Calculated properties

According to PBE0-D3(BJ)//ωB97X-D3(BJ), the gas-phase reaction e + SF5Cl → SF5 + Cl⁺ + 2e (remark: not checked against measurements) has a thermochemical threshold energy at 0 K of 15.35 eV.

According to r2SCAN, interstitial O in wurtzite AlN [P63mc] has a Bader charge of the O atom (defect charge +1) of -1.08 e, a Bader charge of the O atom (defect charge 0) of -1.15 e and a Bader charge of the O atom (defect charge -2) of -1.77 e.

According to ωB97M-V/SMD//B3LYP-D4, the aqueous reaction SiF3(OSiH3) + NH2OH → SiF3(ONH2) + SiH3(OH) (undissociated molecules at 1 mol/L in pure water, no explicit solvent) (remark: checked against only a few measurements) has a Gibbs energy of reaction at 25 °C of 19.6 kJ/mol and an electronic energy of reaction of 21.8 kJ/mol.

At the transition-state theory on rev-vdW-DF2//r2SCAN+rVV10 level, Mo(CO)6 adsorbed on a full inhibitor layer of CF3COOH (bound by CF3COOH → C2OF3* + O* + ½ H2; 3.4 per nm²), less one molecule per cell, on pristine W(110) (1.48 nm² cell, gas at 10 Pa) (remark: not checked against measurements; the adsorbed precursor has a lower state, perhaps behind a barrier; with estimated vibrations) shows a log10 of the equilibrium fractional coverage by the intact molecule, ignoring reactions (250 °C) of -5.2.

According to ωB97M-V/SMD//B3LYP-D4, Si–N bond scission by aqueous HF/H3PO4 in the SiN_x model cluster Si(OH)3-N(SiH3)2 (3 further explicit waters, etchant at 1 mol/L, its parts already together, an alternative to the lowest path found, associative path) (remark: this method missed its lab check; ωB97M-V's Si-N barriers are far below those from measured etch rates) has a Gibbs energy barrier at 25 °C (largest rise from the reactants or any minimum reached first) of 65.8 kJ/mol.

At the r2SCAN level, B migration by the interstitial mechanism in fcc Ir [Fm-3m] (path: the lowest for long-range travel) (remark: the same calculation in PBEsol missed its lab check) shows a migration volume (positive if pressure raises the barrier) of 3.1 Å³, a slope of the migration barrier with tensile biaxial strain in the (111) plane (minimum over orientations) of -325 meV/%, a slope of the migration barrier with tensile biaxial strain in the (111) plane (maximum over orientations) of -39 meV/% and a slope of the migration barrier with tensile strain under uniaxial stress along [100] of -33 meV/%.

According to ωB97M-V/SMD//B3LYP-D4 with 12 explicit outer waters plus a DLPNO-CCSD(T) correction found without them, the aqueous equilibrium [Ti(OH)4(H2O)2] + HSO3⁻ + H⁺ ⇌ [Ti(SO3)(OH)2(H2O)2] + 2 H2O (ligand, in any protonation state: sulfite) (remark: not checked against measurements, and ωB97M-V/SMD's mean absolute error on binding constants is 1.8 log units) has a log10 of the equilibrium constant at 25 °C of 11.8.

According to r2SCAN+rVV10, Cr(CO)6/anatase-TiO2(101), clean surface (coverage 0.86 per nm², intact) has a deformation energy of the surface of 0.03 eV, a deformation energy of the adsorbate of 0.05 eV, an interaction energy of the deformed adsorbate and surface of -0.94 eV and a nonlocal dispersion term of the adsorption energy of -0.45 eV.

At the HSE06-D3(BJ)//r2SCAN+rVV10 level, the reaction Si-H* + Hf(NMe2)4 → Si-NMe2* + HfH(NMe2)3 (Hf(NMe2)4 = tetrakis(dimethylamido)hafnium) at a full inhibitor layer of butylphosphonic acid (bound by BuPO3H2 + H* → PC4H10O3* + H2; 5.1 per nm²), less one molecule per cell, on Si(100)-(2×1), with one H on each dimer atom (1.18 nm² cell) (remark: not checked against measurements; a structure isn't fully relaxed; a surface atom is drawn up, over an unknown barrier; from a constrained structure, not a true saddle; other bonds change too) shows a transition-state energy (relative to the separated reactants) of 4.13 eV and an activation barrier (from the adsorbed state) of 4.83 eV.

According to HSE06-D3(BJ)//r2SCAN+rVV10, the reaction O-H* + Hf(NMe2)4 → O-Hf(NMe2)3* + HNMe2 (Hf(NMe2)4 = tetrakis(dimethylamido)hafnium) at a full inhibitor layer of aniline (bound by aniline + OH* → C6H6N* + H2O; 4.2 per nm²) on Cu2O(100) with 5.6 bridging OH per 100 Å² (model for the native oxide on copper) (1.43 nm² cell) (remark: not checked against measurements; from a constrained structure, not a true saddle) has a transition-state energy (relative to the separated reactants) of 4.03 eV and an activation barrier (from the adsorbed state) of 4.78 eV.

According to r2SCAN-D4//PBE0-D3(BJ), the gas-phase reaction [Zr(SMe)4]2 → 2 Zr(SMe)4 (remark: not checked against measurements) has a dissociation enthalpy at 298 K of 168.2 kJ/mol.

At the r2SCAN level, Ge [#227] (in uniaxial strain normal to (110), lateral lattice held) shows a volume change (at 18% tensile strain) of 18.0 %, a volume change (at 21% tensile strain) of 21.0 %, a volume change (at 24% tensile strain) of 24.0 %, a volume change (at 27% tensile strain) of 27.0 % and a volume change (at 30% tensile strain) of 30.0 %.

According to optB88-vdW//rev-vdW-DF2, the reaction cyclo[CH(SiI)CHCHCHCH]* → (Cp)* + SiI* on Si-terminated hexagonal MoSi2(10-11) (remark: the same calculation in rev-vdW-DF2 missed its lab check; the surface itself rearranges) has an activation barrier from the adsorbed reactant of 0.88 eV.

According to ωB97X-D3(BJ), the gas-phase reaction MoO2Br2 + SiH3OH → MoO2(OSiH3)Br + HBr (second reactant: a molecular model of a lone silanol, in its smallest model; surface modeled: silica) has a Mo-O distance (new bond in the first product) of 1.85 Å, a Mo-O Mayer bond order (new bond in the first product) of 0.86, a Hirshfeld charge on the Mo in the first product of 0.94 e, a H-Br distance (new bond in the second product) of 1.42 Å and a H-Br Mayer bond order (new bond in the second product) of 0.99.

According to HSEsol, substitutional Sn on the Zr site (SnZr) in monoclinic ZrO2 [#14] (in its lowest form at each charge) (remark: not checked against measurements) has a relaxation volume (charge +1, Fermi level at the valence band top) of -0.1 Å³ and a relaxation volume (charge +1, Fermi level at the conduction band bottom) of 1.0 Å³.

At the scalar-relativistic r2SCAN level, the Mg + V system (two neutral atoms in free space) (lowest electronic state found, spin-unrestricted) shows a net number of unpaired spins (1 Å apart) of 5, a net number of unpaired spins (1.1 Å apart) of 5, a net number of unpaired spins (1.2 Å apart) of 5, a net number of unpaired spins (1.3 Å apart) of 5, a net number of unpaired spins (1.4 Å apart) of 5 and a net number of unpaired spins (2.2 Å apart) of 5.

At the HSE06-D3//r2SCAN+rVV10 level, NMe3 adsorbed on α-cristobalite SiO2(101) with 4.9 single silanols per nm² (coverage 0.61 per nm², intact) (remark: the same calculation in r2SCAN+rVV10 missed its lab check) shows an adsorption energy (negative if bound) of -0.88 eV.

At the PBEsol ΔSCF on r2SCAN+rVV10 geometries level, a C atom (in CO; bonded to O, and to 3 Rh of the surface) of the adsorbed product of the step Ru(dmbd)(CO)3 → Ru(dmbd)(CO)2* + CO* (dmbd = 2,3-dimethylbutadiene) on bare Rh(111) surface (coverage 1.01 per nm²) (remark: not checked against measurements; the product may have lower forms) shows a core-level C 1s binding-energy shift (relative to C bonded to O and Ru in gaseous Ru(dmbd)(CO)3, after adding the adsorbate-free surface's work function) of -2.30 eV.

At the r2SCAN-D4//ωB97X-D3(BJ) level, the gas-phase dissociative ionization e⁻ + SiMe3(NHMe) → SiMe2(NHMe)⁺ + CH3 + 2 e⁻ (remark: not checked against measurements) shows a thermochemical threshold energy at 0 K of 9.16 eV.

According to scalar-relativistic r2SCAN, an isolated pair of neutral I and Hg atoms (lowest electronic state found, relative to the separate atoms) (remark: not checked against measurements) has an interaction energy (2.6 Å apart) of -0.724 eV.

At the HSE06 on r2SCAN+rVV10 geometries level, AlN in the flat-layer P6_3/mmc-type hexagonal structure (planarity imposed), 25% of cation sites occupied by Sc (clamped to the wurtzite phase's (0001) plane at -3% biaxial strain, one quasi-random Al36Sc12N48 cell) (remark: not checked against measurements) shows a highest filled level relative to the wurtzite film's (aligned at the anions) of 1.57 eV and a lowest empty level relative to the wurtzite film's (aligned at the anions) of -0.43 eV.

According to TASK on r2SCAN+rVV10 geometries, 2H-MoSe2 (P63/mmc) with Nb on 4.17% of the Mo sites (6.7×10²⁰ cm⁻³) (bulk layered crystal, periodic array of neutral dopants, at the undoped r2SCAN+rVV10 lattice, no spin-orbit coupling) (remark: the same calculation in HSE06 missed its lab check) has a computed change in the band gap (undoped host with as many holes in jellium) of 0.006 eV.

At the scalar-relativistic Hartree-Fock level, the Tc + W system (two neutral atoms in free space) (lowest electronic state found, spin-unrestricted) (remark: unlike r2SCAN's) shows a net number of unpaired spins (0.4 Å apart) of 3 and a net number of unpaired spins (0.8 Å apart) of 1.

According to r2SCAN+rVV10, vacancy-compensated Y-doped Pca2₁ HfO2, Y on 6.25% of cation sites and vacancies on 1.56% of O sites ((001) film at -2% biaxial strain, one quasi-random Hf30Y2O63 cell, single domain, axis 1 the long one and 3 along the polarization as counted from fluorite) (remark: not checked against measurements) has an elastic constant C44 of 96 GPa, an elastic constant C55 of 97 GPa and an elastic constant C66 of 142 GPa.

According to HSE06, Bi on Mo's site in 2H-MoS2 [P63/mmc] (remark: this method missed its lab check) has a highest stable charge of 0.00 e.

At the ωB97M(2)//PBE0-D3(BJ) level, the gas-phase reaction Hf(MeCp)(OtBu)3 → Hf(MeCp)(OH)(OtBu)2 + Me2C=CH2 (remark: not checked against measurements) shows a reaction enthalpy at 298 K of 80.8 kJ/mol.

According to r2SCAN+rVV10, substitutional Si on the B site (SiB) in hexagonal BN has a distance from the Si atom to its nearest neighbour, N (charge +1) of 1.65 Å, a displacement of the Si atom from the lattice site (charge +1) of 0.82 Å, a distance from the Si atom to its nearest neighbour, N (charge 0) of 1.67 Å, a displacement of the Si atom from the lattice site (charge 0) of 0.55 Å, a distance from the Si atom to its nearest neighbour, N (charge -1) of 1.72 Å and a displacement of the Si atom from the lattice site (charge -1) of 0.88 Å.

At the r2SCAN+rVV10 level, polar orthorhombic (Pca21) Hf0.5Zr0.5O2 with Lu on 6.25% of the cation sites and Ta on 6.25% of the cation sites (stress-free, one quasi-random Hf14Zr14Lu2Ta2O64 cell, uniform polarization reversal with oxygen crossing the cation planes, through Pbcm) shows a volume per cation site (at the transition state) of 32.72 Å³ and a computed band gap (at the transition state) of 4.16 eV.

According to r2SCAN-D4//ωB97X-D3(BJ), the gas-phase ion-pair formation e⁻ + FeF2(CO)2 → FeF2(CO)⁻ + CO⁺ + e⁻ (remark: not checked against measurements) has a thermochemical threshold energy at 0 K of 12.39 eV.

At the rev-vdW-DF2 level, Al(CH3CH(CH2)CH3)Cl2 adsorbate on Al3Sc(111) with mixed Al/Sc termination shows a shortest bond from adsorbate Al to surface Al of 2.63 Å, a shortest bond from adsorbate Al to surface Sc of 3.18 Å, a shortest bond from adsorbate Cl to surface Sc of 2.66 Å, a shortest bond from adsorbate Cl to surface Al of 2.77 Å, a Al-C bond length within the adsorbate of 1.98 Å and a longest C-C bond length within the adsorbate of 1.54 Å.

According to rev-vdW-DF2, As in place of one Rh atom 0.8 Å below the Si-terminated MnP-type RhSi(011) surface (axes b < a < c, As relaxes off the site) (remark: metastable, as the impurity lies lower away from the site) has a height of As above the clean surface's top atoms of 0.75 Å, a displacement of As from the lattice site of 1.58 Å, a distance from As to the nearest Si of 2.37 Å, a distance from As to the nearest Rh of 2.77 Å, a Bader charge of As of -0.23 e and a largest displacement of a host atom of 0.52 Å.

At the CCSD(T)//ωB97X-D3(BJ) level, the gas-phase reaction e + MoF4Cl2 → MoF3Cl2 + F⁺ + 2e (remark: not checked against measurements; some of this molecule's thresholds have a large triples correction) shows a thermochemical threshold energy at 0 K of 20.54 eV.